Computed values

| formula | space group | functional | static index of refraction (electronic only) | high-frequency dielectric constant ε$_{∞}$ | index of refraction n for 589 nm light | birefringence in the long-wavelength limit | 589 nm birefringence | Abbe number (ν$_{d}$) |
|---|---|---|---|---|---|---|---|---|
| monoclinic NaFeSO$_{4}$F | C2/c | r²SCAN+U shifted to the HSE06 gap | 1.61 | 2.58 | 1.62 | 0.014 | 0.015 | 65 |
| monoclinic BaCo$_{2}$(PO$_{4}$)$_{2}$·H$_{2}$O | C2 | r²SCAN+U shifted to the HSE06 gap | 1.69 | 2.85 | 1.70 | 0.019 | 0.020 | 58 |